{"formula": "(010) WMo₃Si₈ surface", "sg": "Immm, orthorhombic", "case": "film thickness 3.9 Å", "xc": "WC", "remark": "doubtful: it includes the strain energy of another functional's geometry", "surface energy [J/m2]": 2.56}
{"formula": "Sn₃Cu₂AuNi₆", "sg": "P3̄m1, trigonal", "xc": "PBEsol", "energy of formation [eV/atom]": -0.15}